Formula & Space group & Method & Result \\
\hline
ordered Ta$_{0.25}$Nb$_{0.75}$P & Cm & r²SCAN & mean distance from Ta to its 7 nearest neighbours 2.618 Å; mean distance from Nb to its 7 nearest neighbours 2.620 Å \\
TaI3Br & C2/m & HSE06+D3 & mean distance from Ta to its 7 nearest neighbours 2.769 Å \\